Simulation summary

## CaFeH4 (#63)
PBEsol results
formation energy: -0.37 eV/atom

## ordered KGe0.5Si0.5 (#15)
r2SCAN results
formation energy: -0.21 eV/atom

## Rb2HfOF4 (P4/mmm)
r2SCAN+rVV10 results
formation energy: -3.53 eV/atom

## Hf2Co (#70), no spin
PBE results
formation energy: -0.28 eV/atom

## AgHgF8 (#2)
PBE results
formation energy: -0.86 eV/atom

## La2Pt2Sn (#127)
r2SCAN results
formation energy: -1.19 eV/atom

## CoFe5O8 (#17)
r2SCAN+U results
formation energy: -1.63 eV/atom

## Lu2ScHf6 (C2/m)
r2SCAN results
formation energy: 0.04 eV/atom